With HSE06 hybrid DFT, we obtain for the (10-10) surface of YScPd (P-62m) (12.2 Å film) a work function Φ of 2.77 eV.
Calculations on the PtPd$_{8}$As$_{2}$(110) surface (C2/m, No. 12) (7.7 Å slab) with r2SCAN+SOC yield a work function Φ of 4.62 eV.
Calculations on the (110) surface of Ni2AgCu5 (Pmm2) (6.2 Å film) with GAM yield a work function Φ of 4.56 eV.
With r2SCAN+SOC, we obtain for the La$_{2}$GaAl$_{5}$(010) surface (Amm2, No. 38) (6.6 Å slab) a work function Φ of 3.37 eV.
Calculations on the ScHf$_{2}$Zr$_{3}$N$_{6}$(010) surface (C2/m, No. 12) (14.4 Å slab) with HSE06 hybrid DFT yield a work function Φ of 2.75 eV.
Calculations on a (010)-oriented slab of CuGeSiP$_{3}$ (≈8-Å-thick layer, indices in the ordered crystal's lattice basis) with GGA-PBEsol yield a work function Φ of 5.15 eV.
With r2SCAN+rVV10, we obtain for the SrLaAu$_{3}$(001) surface (Cmcm, No. 63) (9.1 Å slab) a work function Φ of 3.24 eV.
Calculations on a (001)-oriented slab of Fe$_{2}$Pd$_{6}$Ag (thickness ≈ 8 Å, indices referred to the ordered cell, Ni substituted for the outermost Fe) with r2SCAN meta-GGA yield a work function Φ of 4.62 eV.
Calculations on the (001) surface of Fe5Co6Si (Immm) (11.8 Å film) with r2SCAN meta-GGA yield a work function Φ of 4.97 eV.
Calculations on the (100) surface of Ti3Pt3Ge2Si (Imm2) (4.2 Å film) with GGA-PBEsol yield a work function Φ of 4.20 eV.
With GGA-PBEsol, we obtain for the Zr$_{4}$NiCu(100) surface (I422, No. 97) (13.1 Å slab) a work function Φ of 3.24 eV.
Calculations on the (110) surface of Ta2MoPd (P4/mmm) (11.4 Å film) with r2SCAN meta-GGA yield a work function Φ of 4.60 eV.